First-principles data

According to r²SCAN, the (321) surface of Rh4ZnAl3 (Im-3m) has a surface formation energy of 2.42 J m⁻².